Simulation summary

TaPtAl (space group F-43m) / PBEsol / elastic constant C44: 101.1 GPa / Poisson's ratio (Hill average): 0.305 / longitudinal speed of sound in a polycrystal: 4.939 km/s / transverse speed of sound in a polycrystal: 2.614 km/s / elastic Debye temperature: 331.4 K